Calculated properties

Within r2SCAN, CuMo glass (remark: a learned potential made the glass; the alloy has partly unmixed; some cells are partly ordered; this method failed its lab check) is found to have a thermal conductivity at 600 K of 12.9 W/(m·K).